Computed values

Task: estimate the HSE06 result for TiMoAuAl in Pmmm.
Answer: mean density of states in a window of roughly ±0.4 eV centred on EF 0.431 states/eV per atom